{"formula": "Pb2GeBeTe4", "sg": "#65", "xc": "PET-OMat-S (machine-learned potential)", "volume [Å³/atom]": 31.4}